Crystal & Symmetry & Case & Functional & Remark & Result \\
\hline
BuOH adsorbed on amorphous Al2O3 with 7.2 OH per nm² & - & intact molecule, surface coverage 0.90 nm^-2 & ωB97M-V//r²SCAN+rVV10 & not checked against measurements; one small patch, and a learned potential made the glass; the surface is metastable, as it has a lower form & energy of adsorption, negative when adsorption is favorable -1.36 eV \\
diamond cubic Si & - & C$_\text{i}$-Bi$_\text{Si}$ pair, charge +1, Cs symmetry, local vibrational mode: the 3rd highest of 3, mostly of atoms other than the defect's C & RPBE at r²SCAN's lattice & - & harmonic vibrational frequency (64-site supercell, single k-point) 533 cm^-1 \\
a-SiC:H with 42 at.% H (modeled as Si$_{40}$C$_{44}$H$_{60}$) & - & reaction Si-H + HCl → Si-Cl + H2 of one molecule with one Si-H bond, evaluated at one typical 1.48 Å bond, with the attacked Si centre forming one Si–H bond (1.48 Å) and three Si–C bonds (1.85, 1.87, 1.89 Å), and the displaced H linked to 1 Si & rev-vdW-DF2 on r²SCAN+rVV10 geometries & not checked against measurements; the glass is a bond-switching model & encounter complex energy relative to the infinitely separated molecule and glass 0.11 eV \\
Al_6 cluster on monolayer WS$_{2}$ & - & most stable structure located, not reacted with the substrate & HSE06+D3(BJ)//r²SCAN+rVV10 & the same calculation in r2SCAN+rVV10 missed its lab check; a larger cell may hold a lower, longer shape; the program warned about an electronic state & cluster binding energy per atom vs. separated adatoms on the surface (positive = bound) 1.15 eV \\
In$_{2}$O$_{3}$ in the amorphous phase & - & In atom (bonded to 6 O; to 5 O without the defect; 2.71 Å from the defect) at interstitial H (charge -1; as a hydroxyl; nearest metals In at 2.7 Å, In at 2.9 Å, In at 2.9 Å, In at 3.0 Å and In at 3.2 Å) & r2SCAN & such values missed their lab check, which had only other elements; a learned potential made the glass; the structure isn't a minimum in HSE06; it may ionize in a larger cell; metals trap two of the electrons, and in HSE06 such forms are almost never as stable as charge +1; includes a lasting rearrangement of the glass & indium-115 quadrupolar coupling C_Q 146 MHz; quadrupole asymmetry parameter η 0.74 \\
Ga1 N1 & P6$_{3}$mc & wurtzite phase, under uniaxial tensile stress in the [2$\bar{1}$$\bar{1}$0] direction & r2SCAN & - & effective elastic modulus of the slowest sound wave at tensile strain ε = 22.5% 16.5 GPa \\
reduced-density amorphous InGaZnO$_{4}$ (ρ = 5.24 g cm⁻³) & - & In atom (bonded to 4 O; to 5 O without the defect; 3.97 Å from the defect) at interstitial H (charge -1; as H on metal; nearest metals In at 1.7 Å, Ga at 2.7 Å, Zn at 3.0 Å, Zn at 3.3 Å and Ga at 3.5 Å) & HSE06 on r²SCAN geometries & such values missed their lab check, which had only other elements; a learned potential made the glass; usually not the lowest form at this charge & indium-115 quadrupolar coupling C_Q -169 MHz \\
amorphous InGaZnO_x (In/Ga/Zn molar ratio 2/2/1) & - & Ga atom (bonded to 4 O; 2.84 Å from the defect) at interstitial H (charge -1; as H on metal; nearest metals Ga at 1.8 Å, In at 1.9 Å, Ga at 2.8 Å, In at 3.1 Å and In at 3.3 Å) & r2SCAN & such values missed their lab check; a learned potential made the glass; usually not the lowest form at this charge & quadrupole interaction constant C_Q of the ⁷¹Ga nucleus -18.9 MHz; quadrupole asymmetry parameter η 0.19 \\
bare Si0.5Ge0.5(100), with buckled dimers (p(2×2)) versus amorphous Al2O3 with 7.2 OH per nm² & - & initial uptake of SiH2Cl2 with no inhibitor, at 10 Pa precursor & transition-state theory on HSE06-D3(BJ)//r²SCAN+rVV10 (no better than guessing on published processes) & r2SCAN+rVV10 missed its lab check on sticking probabilities; first steps on ideal surfaces, not a film's selectivity; one patch of a glass that a learned potential made; the slab has a lower form; this approach missed its lab check on selectivity; uptake on Al2O3 may be too high; uptake on bare SiGe may be too low & log10 of the uptake rate on bare SiGe over that on Al2O3 (400 °C) -1.9 \\
a-SiO$_{2}$ slab with 4.1 surface OH per nm² & - & reaction O-[C3H9Si]* + RuCpEt(CO)2 → O-Ru(C5H5)(CO)2* + [C3H9Si]Et (RuCpEt(CO)2 = dicarbonyl(cyclopentadienyl)(ethyl)ruthenium) at a full inhibitor layer of (dimethylamino)trimethylsilane (bound by SiMe3(NMe2) + H* → SiC3H9* + C2H7N; 2.8 per nm²), in-plane cell area 1.45 nm², pressure of the gas 10 Pa & transition-state theory on r²SCAN+rVV10 & not checked against measurements; from a constrained structure, not a true saddle; one patch of a glass that a learned potential made; the slab has a lower form; with estimated vibrations & log10 of the pre-exponential factor for the reaction from the adsorbed state in s⁻¹ at 250 °C 12.8; decadic logarithm of the rate coefficient in s⁻¹ for reaction out of the adsorbed state at 250 °C -24.1 \\
Se1 Zn1 & F$\bar{4}$3m & 30° Shockley partial dislocation, b = 1/6⟨112⟩, ξ ∥ ⟨110⟩, (111) glide plane, most favourable core geometry identified, periodic array of dipoles with cores spaced 19 Å & r2SCAN & not checked against measurements & dislocation core energy per unit length (core radius r$_{c}$ = b), average of the Se and Zn cores 0.147 eV/Å; average line energy of the Se- and Zn-terminated dislocation cores, sum of core, elastic strain and fault terms 0.310 eV/Å; coefficient of ln(R/r$_{c}$) in the elastic energy per unit length 0.084 eV/Å; excess volume per unit length, mean of the Se and Zn cores 1.6 Å³/Å \\
4H-SiC & P63mc & interstitial C next to interstitial H, 4H polytype, charge 0, Cs symmetry, local vibrational mode: the highest of 7, mainly a stretch of C-H & r2SCAN & - & anharmonic fundamental wavenumber without mode coupling 2759 cm^-1; anharmonic wavenumber of the first overtone 5358 cm^-1; anharmonic fundamental frequency with H replaced by D 2050 cm^-1; ν(H)/ν(D) (anharmonic) 1.346; relative anharmonic shift from the harmonic wavenumber -5.5 % \\
reaction Ru(acac)2(CO)* → Ru(acac)(CO)* + acac* on Ru(10-15) & - & acac: acetylacetonate & harmonic transition-state theory on optB88-vdW//rev-vdW-DF2 & the same calculation in rev-vdW-DF2 missed its lab check on barriers; the barrier may be far too high, as the path may not begin at the reactant's lowest pose; no saddle, and the path may rise further & log10 of the rate constant of the forward reaction in s⁻¹ at 200 °C 8.0; log10 of the rate constant of the forward reaction in s⁻¹ at 300 °C 8.6; log10 of the rate constant of the forward reaction in s⁻¹ at 400 °C 9.1; log10 of the reverse rate constant in s⁻¹ at 300 °C, per site at unit coverages 2.1 \\
interstitial H near the interface of pseudomorphic Si$_{0.5}$Ge$_{0.5}$ on Si(001) & - & distance from interface 1 8.1 Å into Si$_{0.5}$Ge$_{0.5}$, charge +1 structure bonded to 1 Ge + 1 Si, charge -1 structure bonded to 1 Si & HSE06 & one site in one model; this method missed its lab check & isotropic 73Ge hyperfine parameter at the most spin-polarized atom in charge state 0 -95.3 MHz \\
an intermediate of the gas-phase ligand exchange AlF3 + Al(C2H5)3 → Al(C2H5)F2 + Al(C2H5)2F & - & singlet, with both the old and the new bonds & PBE0-D3(BJ)//ωB97X-D3(BJ) & not checked against measurements & ΔH_298 with respect to the isolated reactants -163.1 kJ/mol \\
Cl-adsorbed Cu(100) (θ = 1.0 Cl/nm², initially adsorbate-free surface) & - & 1.01 nm² slab cell & r²SCAN+rVV10 & - & average Bader charge, before surface modification, on surface Cu atoms that receive 1 added Cl -0.02 e; post-modification mean Bader charge of surface Cu bound to 1 added Cl 0.13 e; mean d(Cu–Cu) of intact back bonds, pre-modification, surface Cu receiving 1 added Cl 2.499 Å; post-modification average Cu–Cu back-bond distance (unbroken bonds) at surface Cu sites with 1 added Cl 2.526 Å \\
aqueous SiH-Si at a corner of a ten-atom cage cut from silicon and capped with H, as on a (111) face & - & initial state, bond at the dash not yet attacked & ωB97M-V/SMD//B3LYP-D4 & - & Wiberg bond index (WBI) for the Si-Si bond to the departing group 0.99; partial charge on the central Si from IAO population analysis 0.03 e; net atomic charge of the leaving Si from IAO population analysis 0.24 e; HOMO eigenvalue -9.508 eV; orbital energy of the possibly diffuse LUMO 0.382 eV \\
CH$_{3}$CN(a) → CH$_{2}$CN(a) + H(a) on the Mo(110) facet & - & - & harmonic transition-state theory on optB88-vdW//rev-vdW-DF2 & the same calculation in rev-vdW-DF2 missed its lab check on barriers & log10 of the rate constant of the forward reaction in s⁻¹ at 200 °C 3.8; log10 of the rate constant of the forward reaction in s⁻¹ at 300 °C 5.4; log10 of the rate constant of the forward reaction in s⁻¹ at 400 °C 6.6; log10 of the reverse rate constant in s⁻¹ at 300 °C, per site at unit coverages 7.0; common logarithm of the reaction probability per molecule striking the surface from the gas at 300 °C 0.0 \\
SiClCH2CHCH2 dissociation into CH2CHCH2 and SiCl on the Si-terminated (011) surface of PtSi (lattice axes b < a < c) & - & - & r²SCAN+rVV10//rev-vdW-DF2 & not checked against measurements & reaction energy for separately adsorbed reactants and products 0.30 eV \\
gaseous PdCl2(PMe3)⁻ & - & doublet, anion of: dichloro(trimethylphosphine)palladium & ωB97X-D3(BJ) & - & Hirshfeld partial charge on palladium 0.34 e; Hirshfeld q$_{min}$(Cl) -0.65 e; highest Hirshfeld charge on any Cl atom -0.62 e; Hirshfeld charge on the trimethylphosphine ligand -0.07 e; Hirshfeld ρ$_{s}$(Pd) 0.69; spin population (Hirshfeld) of each chlorine atom 0.08 \\
Si-N cleavage reaction in silicon nitride wet etching by aqueous OH⁻ (model cluster Si(NHSiH$_{3}$)$_{2}$(OH)-NHSiH$_{3}$) & - & microsolvated by 3 extra waters, 1 mol/L etchant, associative route & ωB97M-V/SMD//B3LYP-D4 & this method missed its lab check & ΔG of the reactant complex vs. separated reactants (25 °C) -8.8 kJ/mol; first transition-state free energy referenced to the reactants at infinite separation (silicon–oxygen bond formation, 25 °C) 46.8 kJ/mol; free energy of intermediate 1 (adduct) at 25 °C with respect to the separated reactants 19.4 kJ/mol; ΔG of TS2 vs. separated reactants (H transfer, 25 °C) 49.9 kJ/mol; G(INT2, adduct) − G(separated reactants) at 25 °C 49.0 kJ/mol; ΔG(separated reactants → product complex) at 25 °C -36.5 kJ/mol \\
ZnEt2 adsorbed on TiN(111), with a full layer of O in the places of the next N & - & intact molecule, surface coverage 0.68 nm^-2 & r²SCAN+rVV10 & an idealized termination & energy cost of deforming the surface to its adsorbed geometry 0.00 eV; adsorbate distortion energy 0.01 eV; interaction energy between the deformed adsorbate and the deformed surface -0.55 eV; adsorption energy contribution from nonlocal vdW correlation -0.40 eV \\
NiSi2 & Fm-3m & Ge on Ni's site & RPBE & not checked against measurements; the real crystal may never be dilute in its defects & formation energy relative to the most stable Ge site in the extreme Ni-rich limit, where a native defect has zero formation energy 2.45 eV; formation energy relative to the most stable Ge site in the extreme Si-rich limit, where a native defect has zero formation energy 0.48 eV; defect formation energy relative to the lowest-energy Ge site, with chemical potentials halfway between their extremes 1.46 eV \\
gaseous SnMe(CF3) & - & name: methyl(trifluoromethyl)tin & ωB97M-V//ωB97X-D3(BJ) & not checked against measurements & vertical IE 8.97 eV; AIE 8.56 eV; electron affinity (vertical) 1.33 eV; adiabatic EA 1.47 eV; vertical detachment energy of the anion 1.53 eV \\